DFT results

Formula & Space group & System & Theory & Result \\
\hline
barium strontium cobalt oxide BaSr$_{3}$Co$_{4}$O$_{12}$ & P1 & (01$\bar{1}$) surface plane, terminated by 2 Sr, with 2 O beneath and, on the other side, BaSr-terminated, with 2 O beneath & r2SCAN+U & mean surface excess energy per unit area 0.67 J/m²; azimuthally averaged mean surface stress (tensile > 0) 0.9 N/m \\
radium lead phosphide RaPb$_{2}$P$_{2}$ & R$\bar{3}$m & - & r2SCAN+rVV10 & layer thickness d (between outermost atomic centres) 7.12 Å; monolayer strain on release from the crystal -1.5 %; interlayer spacing in the crystal 9.70 Å; minimum interatomic separation between neighbouring layers 3.66 Å \\
FeCr2Te4 & C2/m & neutral Fe vacancy, Fe-rich & DFT-r2SCAN & defect formation energy without geometry optimisation -0.54 eV; change in total magnetic moment -3.6 μB \\
tetradymite (Bi$_{2}$Te$_{2}$S) & - & lead-on-bismuth substitution (Pb$_\text{Bi}$), in the growth that favours it most & r2SCAN+rVV10 with HSE06 band edges & defect formation enthalpy with the Fermi energy at midgap 0.26 eV \\